DFT results

| Crystal | lab value | Functional | Remark | Result |
|---|---|---|---|---|
| Ti3Cu4/SiGe(001) | - | r2SCAN meta-GGA | - | interface energy -0.36 J/m² |
| HgI2/ZrS3 van der Waals heterostructure | - | r²SCAN+rVV10 with HSE06 band edges | - | electron barrier from the lower sheet into the upper 0.692 eV |
| P63/mmc Tm(10-10) on Fm-3m LiH(100) | - | r²SCAN+rVV10 with HSE06 band edges | this method failed a lab check: a barrier's change between two metals on one substrate; 4f levels left out | electron barrier 0.97 eV; hole barrier 3.00 eV |
| Fd-3m ZnGa2O4(100) on Fm-3m LaP(100) | - | r²SCAN+rVV10 with HSE06 band edges | - | valence offset (film less substrate) -2.81 eV; conduction offset (film less substrate) 1.53 eV |
| film of P4/mmm PdHg(101) on C2/c ZrMo2O8(20-1) | - | r²SCAN+rVV10 | this method failed a lab check: work of separation | work of separation 0.52 J/m² |
| RhBi/ZnO(000-1) | - | r2SCAN meta-GGA | - | interface energy 1.26 J/m² |
| Rh(111) on TiO2(100) (rutile structure) | - | r²SCAN+rVV10 | - | spacing 1.97 Å |
| Sn(100) in contact with IrO2(100) | - | r²SCAN+rVV10 | this method failed its lab check | work of separation 2.22 J/m²; contact angle 0 degrees |
| film of P63/mmc InSe(0001) on P63/mmc WS2(0001) | - | r²SCAN+rVV10 | - | work of separation 0.24 J/m²; shortest distance across 3.45 Å; interface dipole 0.07 eV |
| Hf2Pd/AlGaN2(0001) | - | r²SCAN with HSE06 band edges | this method failed its lab check | electron barrier 1.36 eV; hole barrier 2.82 eV |
| MgSSe (Se content 50%)/GaAs heterostructure on GaAs(110) | - | HSE06+SOC | - | hole barrier from the first layer into the second -2.062 eV; calculated first layer's gap 3.843 eV; calculated second layer's gap 1.304 eV |
| I4/mmm SrO2(001)/R-3m GeSb2Te4(0001) | - | r²SCAN+rVV10 with HSE06 band edges | - | valence offset (film less substrate) -1.55 eV |
| C2/c Y2SiO5(20-1)/C2/m ZnV2O6(10-1) | - | r²SCAN+rVV10 with HSE06 band edges | - | valence offset (film less substrate) 0.06 eV; conduction offset (film less substrate) 3.04 eV |
| a-La0.8Zr0.2O1.6/1L-MoTe2 interface | - | dielectric-dependent PBE0 | a learned potential made the glass; this method failed its lab check | calculated insulator gap 5.475 eV |
| P63/mmc Hf3Al3C5(0001) on P4/mbm Nb3B2(110) | - | r²SCAN+rVV10 | - | work of separation 3.65 J/m²; shortest distance across 2.65 Å; contact potential -1.76 eV |
| Ti/CdS(10-10) | Ti on CdS: Schottky barrier for electrons 0.84 eV (300 K) | r²SCAN with HSE06 band edges | this method failed a lab check: a barrier's change between two contacts on one III–V crystal; this method failed a lab check: a barrier's change between two nitrides or other such compounds on Si or Ge | electron barrier 0.08 eV; hole barrier 2.08 eV |